Within WC, Ag3Ga [Pm-3m] is found to have a DOS within ~0.2 eV of EF of 0.331 states/eV per atom and a mean Fermi velocity ⟨vF⟩ of 10.80 10⁵ m/s.